DFT results

Yttrium substituting for lanthanum adjacent to an oxygen monovacancy in hexagonal La₂O₃ in P3̄m1 (charge +1, spin 1/2, on the O site with 6 La at a mean 2.73 Å, about Cs symmetry, nucleus: La with 7 O at 2.35 to 2.74 Å, 7.33 Å from the atom with the most spin) was studied in DD-PBE0 on HSE06 geometries (remark: the isotropic part lacks core polarization), where its ¹³⁹La Fermi contact hyperfine coupling equals 11.6 MHz and its lanthanum-139 axial hyperfine parameter b (with A∥ = a + 2b) equals 0.20 MHz.